Simulation summary

Q: What does LDA (SIESTA, on a learned potential's structure, single-ζ) give for the Mo Σ3(112) grain boundary with S substituted at the tight site?
A: The specific grain boundary resistance is 1.259 fΩ m².

Task: estimate the r²SCAN (our DFT code, on a learned potential's structure) result for a Σ = 11 (113) boundary in rhodium containing one P interstitial at position 1 and one H interstitial at position 2.
Answer: specific grain boundary resistance 0.7047 fΩ m²

Task: estimate the r²SCAN (CP2K, on a learned potential's structure) result for a Σ11(113) grain boundary in Cu with C at interstitial site 1 (3-fold supercell).
Answer: specific grain boundary resistance 0.4489 fΩ m²

Task: estimate the LDA (SIESTA, on a learned potential's structure, single-ζ) result for the P-doped Cu Σ11(332) GB (interstitial site 1).
Answer: specific grain boundary resistance 0.3828 fΩ m²

Q: What does LDA (SIESTA, on a learned potential's structure, single-ζ) give for Cu grain boundary (Σ5, twist, (100))?
A: The specific grain boundary resistance is 0.1557 fΩ m².

Q: What does LDA (CP2K, unrelaxed, minimal basis) give for the Ir Σ17(223) GB with interstitial H (site 2) and C (site 3) and substitutional N (loose site) and P (tight site)?
A: The specific grain boundary resistance is 0.5966 fΩ m².

Q: What does LDA (CP2K, on a learned potential's structure, mesh ang: 20, transmission mesh ang: 65) give for a Σ3(111) grain boundary in Cu with O in hole 1 and O for its roomy atom and its tight atom taken out, in a 7-fold cell?
A: The specific grain boundary resistance is 0.8351 fΩ m².

Q: What does r²SCAN (our DFT code, on a learned potential's structure) give for the Ru (21-30) grain boundary (structure 2)?
A: The specific grain boundary resistance is 1.038 fΩ m².

Q: What does LDA (CP2K, on a learned potential's structure) give for the Ru (10-11) GB + S interstitial (site #1)?
A: The specific grain boundary resistance is 0.6981 fΩ m².

Task: estimate the LDA (SIESTA, on a learned potential's structure, single-ζ) result for a Σ5(210) boundary in Cu with co-segregated C (interstitial position 3) and S (open substitutional position).
Answer: specific grain boundary resistance 1.848 fΩ m²

Task: estimate the LDA (SIESTA, on a learned potential's structure, single-ζ) result for a Σ5(210) copper grain boundary with sulfur segregated to interstitial site 2 in a 2-fold supercell.
Answer: specific grain boundary resistance 0.6396 fΩ m²

Q: What does r²SCAN (our DFT code, on a learned potential's structure) give for a Σ13(510) CSL boundary in Mo whose atomic site of small local volume is vacant?
A: The specific grain boundary resistance is 0.5633 fΩ m².

Q: What does LDA (CP2K, on a learned potential's structure) give for the Ru (11-22) GB + C interstitial (site #2)?
A: The specific grain boundary resistance is 0.6066 fΩ m².

Q: What does LDA (SIESTA, unrelaxed, basis: double-ζ polarised) give for the Rh Σ13(134) grain boundary?
A: The specific grain boundary resistance is 0.4346 fΩ m².

Task: estimate the LDA (CP2K, unrelaxed, minimal basis) result for a Σ9(114) grain boundary in Mo with O at interstitial site 2.
Answer: specific grain boundary resistance 0.567 fΩ m²

Task: estimate the LDA (SIESTA, unrelaxed, basis: double-ζ polarised) result for a Σ7(123) GB in Ir.
Answer: specific grain boundary resistance 0.6583 fΩ m²

Task: estimate the LDA (SIESTA, unrelaxed, minimal basis) result for the C–O co-doped Σ13(320) boundary of copper (C in interstice 1, O in interstice 3, C substituted for Cu at the large-volume site).
Answer: specific grain boundary resistance 1.562 fΩ m²

Q: What does LDA (CP2K, unrelaxed, basis: double-ζ polarised) give for a Σ11(113) grain boundary in Rh with Cl for its roomy atom?
A: The specific grain boundary resistance is 0.4172 fΩ m².

Task: estimate the LDA (SIESTA, on a learned potential's structure, single-ζ) result for a Σ = 11 (113) CSL boundary in rhodium with one H atom in each of voids 1 and 2.
Answer: specific grain boundary resistance 0.3259 fΩ m²

Q: What does LDA (CP2K, unrelaxed, minimal basis) give for a (20-21) grain boundary in Ru with O in hole 1 and O in hole 3?
A: The specific grain boundary resistance is 0.4278 fΩ m².

Q: What does LDA (CP2K, on a learned potential's structure) give for a Σ3(112) W grain boundary co-doped with P at interstitial position 1 and S on the large-volume W site (2-fold cell)?
A: The specific grain boundary resistance is 1.198 fΩ m².

Task: estimate the r²SCAN (CP2K, on a learned potential's structure, mesh ang: 28, transmission mesh ang: 130) result for the Mo Σ5(310) GB with C_i (site 1) + O_i (site 3) + C_Mo (tight site).
Answer: specific grain boundary resistance 1.581 fΩ m²

Q: What does LDA (SIESTA, unrelaxed, minimal basis) give for the Ir Σ19(331) GB with interstitial P at site 1?
A: The specific grain boundary resistance is 0.4441 fΩ m².

Task: estimate the r²SCAN (our DFT code, mesh ang: 32, transmission mesh ang: 130) result for a Σ5(310) Co grain boundary (variant 2) interstitially doped with H (site 1) and B (site 3).
Answer: specific grain boundary resistance 0.8952 fΩ m²

Task: estimate the r²SCAN (our DFT code, on a learned potential's structure) result for the Σ5(210) Mo GB co-doped with C (interstitial position 3) and S (compact substitutional position).
Answer: specific grain boundary resistance 1.356 fΩ m²

Task: estimate the r²SCAN (our DFT code, on a learned potential's structure) result for a Σ3(111) grain boundary in Ir with F for its roomy atom, in a 2-fold cell.
Answer: specific grain boundary resistance 0.6087 fΩ m²

Q: What does LDA (SIESTA, unrelaxed, basis: double-ζ polarised, transmission mesh ang: 130) give for a Σ11(113) grain boundary in Rh with B in hole 1 and B in hole 2?
A: The specific grain boundary resistance is 0.4476 fΩ m².

Q: What does r²SCAN (our DFT code, on a learned potential's structure) give for W Σ5(310) GB (×3 cell) + Si_i (site 2) + C_i (site 3)?
A: The specific grain boundary resistance is 1.343 fΩ m².

Q: What does r²SCAN (our DFT code, on a learned potential's structure) give for a Σ13(510) W grain boundary with P at interstitial site 1 and a vacancy at the spacious site?
A: The specific grain boundary resistance is 1.536 fΩ m².

Q: What does r²SCAN (our DFT code, on a learned potential's structure) give for the W Σ19(116) GB with co-segregated Si (interstitial site 2) and S (large-volume substitutional site)?
A: The specific grain boundary resistance is 1.543 fΩ m².

Task: estimate the LDA (CP2K, on a learned potential's structure) result for the Ir Σ19(331) GB with interstitial N at site 1.
Answer: specific grain boundary resistance 0.7546 fΩ m²

Task: estimate the LDA (CP2K, on a learned potential's structure) result for the Rh Σ5(310) GB with S_i (site 1) + H_i (site 2).
Answer: specific grain boundary resistance 0.7019 fΩ m²